First-principles data

With r2SCAN+rVV10, we obtain for hydridodimethylaluminium adsorbed on amorphous SiO2 with 4.1 OH per nm² (1.45 nm² cell) (remark: one patch of a glass that a learned potential made; the slab has a lower form) a shortest distance from the molecule's Al to the surface's O of 1.94 Å, an elongation of the molecule's most stretched Al-H bond on adsorption of 4 % and a net Bader charge of the adsorbed molecule of 0.09 e.
Calculations on the reaction [C3H7O]* + MoO2Cl2 → Cl* + [C3H7O]MoO2Cl at a full inhibitor layer of isopropanol (bound by iPrOH → C3H7O* + ½ H2; 5.0 per nm²) on TiN(100) (clean surface) (1.78 nm² of surface per supercell) with optB88-vdW//r2SCAN+rVV10 (remark: not checked against measurements) yield a reaction energy (from the separated reactants to the separated products) of 0.21 eV.
With r2SCAN+rVV10, we obtain for the reaction HfCl4 → HfCl3* + Cl* at a full inhibitor layer of (tert-butyl)(dimethylamino)dimethylsilane (bound by SiMe2(tBu)(NMe2) → SiC8H20N* + ½ H2; 2.0 per nm²), less one molecule per cell, on bare W(110) (1.48 nm² cell) a Bader charge of the reacting W atom at the transition state of -0.01 e, a Bader charge of the reacting Hf atom at the transition state of 1.83 e and a Bader charge of the reacting Cl atom at the transition state of -0.68 e.
With transition-state theory on optB88-vdW//r2SCAN+rVV10, we obtain for the reaction Ir(MeCp)(chd) → C12H14Ir* + H* (by C-H scission; Ir(MeCp)(chd) = (1,3-cyclohexadiene)(methylcyclopentadienyl)iridium) on bare Ru(0001) (1.01 nm² cell, gas at 10 Pa) (remark: r2SCAN+rVV10 missed its lab check on sticking probabilities; a higher saddle may lie on the way; crowded by its periodic images; the adsorbed molecule has a nearly broken bond; with estimated vibrations) a Arrhenius activation energy of the reaction from the adsorbed state (250 °C) of 0.97 eV and a log10 of the rate constant of the reaction from the adsorbed state in s⁻¹ (250 °C) of 4.9.
With optB88-vdW//r2SCAN+rVV10, we obtain for tricarbonyl(trimethylenemethane)ruthenium adsorbed on a full inhibitor layer of thiophene (bound by thiophene → C4H3S* + ½ H2; 4.7 per nm²), less one molecule per cell, on bare Cu(111) slab (1.48 nm² of surface per supercell) (remark: not checked against measurements; the inhibitors move aside, over an unknown barrier) a molecular adsorption energy (negative if bound) of -0.89 eV.
Calculations on the reaction Si-H* + HfCp(NMe2)3 → Si-Hf(C5H5)(NMe2)2* + HNMe2 (HfCp(NMe2)3 = (cyclopentadienyl)tris(dimethylamido)hafnium) on β-Si3N4(0001) slab with coverages of 6.0 nm⁻² for Si-H and 6.0 nm⁻² for NH (1.50 nm² of surface per supercell) with rev-vdW-DF2//r2SCAN+rVV10 (remark: not checked against measurements; the gaseous product is hardly bound there) yield a reaction energy (from the separated reactants to the adsorbed products) of 0.93 eV.
Calculations on the reaction Mo(PhEt)(PhEt·H)* + H2 → MoH(PhEt)(PhEt·H)* + H* (with that H on an atom that held the fragment) on product state of O-H* + Mo(PhEt)2 → O-Mo(PhEt)(PhEt·H)* on a-Ta2O5 at 4.7 OH nm⁻² (1.27 nm² of surface per supercell) with optB88-vdW//r2SCAN+rVV10 (remark: not checked against measurements; one patch of a glass that a learned potential made; the precursor's own reaction is doubtful; the reference surface isn't in its lowest form; the slab has a lower form; the surface rearranged as it relaxed) yield a reaction energy (from the separated reactants to the adsorbed products) of 1.07 eV.
Calculations on the reaction Hf(OtBu)4 → Hf(OtBu)3* + OtBu* (with one of the surface's OH pulled off it and onto the Hf in the product's settled form; Hf(OtBu)4 = tetrakis(tert-butoxo)hafnium) on amorphous InGaZnO4 with 6.9 OH/nm² (lateral cell area 2.33 nm², under 10 Pa of gas) with transition-state theory on r2SCAN+rVV10 (remark: this method missed its lab check on sticking probabilities; a lower path may exist; includes a rearrangement of the surface; one patch of a glass that a learned potential made; the adsorbed molecule has a nearly broken bond; the slab has a lower form; with estimated vibrations) yield a log10 of the prefactor of the reaction from the adsorbed state in s⁻¹ (250 °C) of 11.7 and a log10 of the rate constant of the reaction from the adsorbed state in s⁻¹ (250 °C) of -3.3.
Calculations on the reaction [C4H9S]* + MoCl5 → Cl* + [C4H9S]MoCl4 at a full inhibitor layer of butanethiol (bound by BuSH → C4H9S* + ½ H2; 6.5 per nm²), less one molecule per cell, on NiAl(110) (clean surface) (lateral cell area 0.92 nm², under 10 Pa of gas) with transition-state theory on rev-vdW-DF2//r2SCAN+rVV10 (remark: not checked against measurements; a lower path may exist; each molecule is taken to wait as the bound ion; from a constrained structure, not a true saddle; the adsorbed precursor is ionized, so this holds only at about one per cell; the reference layer relaxed to a lower form; the top may be a constrained point on the way into the layer; with estimated vibrations) yield a log10 of the rate constant of the reaction from the adsorbed state in s⁻¹ (400 °C) of -1.9.
With transition-state theory on ωB97M-V//r2SCAN+rVV10, we obtain for the reaction O-H* + MoO2Cl2 → O-MoO2Cl* + HCl at a full inhibitor layer of trimethoxy(propyl)silane (bound by Si(nPr)(OMe)3 + H* → SiC5H13O2* + CH4O; 2.0 per nm²), less one molecule per cell, on amorphous WO3 with 4.1 OH per nm² (a model of tungsten's native oxide) (1.46 nm² cell, gas at 10 Pa) (remark: not checked against measurements; from a constrained structure, not a true saddle; one patch of a glass that a learned potential made; the separated products may be too high; with estimated vibrations) a log10 of the net rate per site in s⁻¹, ignoring competing reactions (250 °C) of 0.5, a log10 of the net rate per site in s⁻¹, ignoring competing reactions (400 °C) of 0.2 and a log10 of the net rate per site in s⁻¹, ignoring competing reactions (550 °C) of 0.1.
Calculations on tetraisopropoxohafnium adsorbed on a full inhibitor layer of aniline (bound by aniline + OH* → C6H6N* + H2O; 4.2 per nm²) on amorphous HfO2 with 6.7 OH/nm² (1.19 nm² of surface per supercell) with rev-vdW-DF2//r2SCAN+rVV10 (remark: not checked against measurements; crowded by its periodic images; one patch of a glass that a learned potential made) yield a molecular adsorption energy (negative if bound) of -0.88 eV.
With RPBE//r2SCAN+rVV10, we obtain for Mo(CO)6 adsorbed on unpassivated (111)-oriented CoSi2 with a terminal Si-Co-Si trilayer (1.10 nm² of surface per supercell) (remark: not checked against measurements; a lower, reacted state exists; includes a rearrangement of the surface; the adsorbed molecule has a nearly broken bond) a molecular adsorption energy (negative if bound) of 1.53 eV.
With transition-state theory on rev-vdW-DF2//r2SCAN+rVV10, we obtain for the reaction [C2H3O2]* + Ru(tmm)(CO)3 → [C2H3O2]Ru(tmm)(CO)2* + CO (Ru(tmm)(CO)3 = tricarbonyl(trimethylenemethane)ruthenium) at a full inhibitor layer of acetic acid (bound by AcOH → C2H3O2* + ½ H2; 7.2 per nm²) on bare Pt(111) slab (lateral cell area 1.67 nm², under 10 Pa of gas) (remark: not checked against measurements; an unconfirmed saddle; with estimated vibrations) a log10 of the net rate per site in s⁻¹, ignoring competing reactions (150 °C) of -23.0, a log10 of the net rate per site in s⁻¹, ignoring competing reactions (250 °C) of -19.0 and a log10 of the net rate per site in s⁻¹, ignoring competing reactions (350 °C) of -16.2.
With transition-state theory on rev-vdW-DF2//r2SCAN+rVV10, we obtain for the reaction Si-H* + GeCl4 → Si-Cl* + GeHCl3 on Si(110) surface with each topmost Si atom capped by one hydrogen atom (lateral cell area 1.25 nm², under 10 Pa of gas) (remark: this method missed its lab check on sticking probabilities) a log10 of the net rate per site in s⁻¹, ignoring competing reactions (150 °C) of -16.0, a log10 of the net rate per site in s⁻¹, ignoring competing reactions (250 °C) of -12.9, a log10 of the net rate per site in s⁻¹, ignoring competing reactions (350 °C) of -10.7 and a log10 of the net rate per site in s⁻¹, ignoring competing reactions (450 °C) of -9.2.
With transition-state theory on r2SCAN+rVV10, we obtain for the reaction O-H* + Ru(EtCp)2 → O-Ru(EtCp)* + EtCpH (Ru(EtCp)2 = bis(ethylcyclopentadienyl)ruthenium) at a full inhibitor layer of pyridine (bound by pyridine → C5H4N* + H*; 2.0 per nm²) on amorphous MoO3 with 4.1 × 10¹⁴ OH/cm² (model of Mo native oxide) (lateral cell area 1.46 nm², under 10 Pa of gas) (remark: not checked against measurements; a structure isn't fully relaxed; one patch of a glass that a learned potential made; with estimated vibrations) a Arrhenius activation energy of desorption of the gaseous product (250 °C) of 1.04 eV, a log10 of the prefactor of desorption of the gaseous product in s⁻¹ (250 °C) of 18.7 and a log10 of the rate constant of desorption of the gaseous product in s⁻¹ (250 °C) of 8.7.
Calculations on the reaction Ru(EtCp)2 → C14H17Ru* + H* (by C-H scission, on the surface's metal atoms; Ru(EtCp)2 = bis(ethylcyclopentadienyl)ruthenium) at a full inhibitor layer of butanethiol (bound by BuSH → C4H9S* + ½ H2; 5.0 per nm²), less one molecule per cell, on Mo(110) with a (2×1) array of threefold-coordinated O adatoms at a coverage of 0.5 ML (lateral cell area 1.82 nm², under 10 Pa of gas) with transition-state theory on rev-vdW-DF2//r2SCAN+rVV10 (remark: not checked against measurements; an unconfirmed saddle; the reference layer relaxed to a lower form; with estimated vibrations) yield a Arrhenius activation energy of the reaction from the adsorbed state (250 °C) of 2.12 eV, a log10 of the rate constant of the reaction from the adsorbed state in s⁻¹ (250 °C) of -7.0 and a log10 of the reaction probability per collision (250 °C) of -21.2.